Lu2NiMnO6 (P21/c) / derived from displacements and Berry phases for the dielectric response (r2SCAN+U) / average frequency of the IR-active modes 238 1/cm
MgMnTi2O6 (R3) / derived from displacements and Berry phases for the dielectric response (r2SCAN+U) / average frequency of the IR-active modes 304 1/cm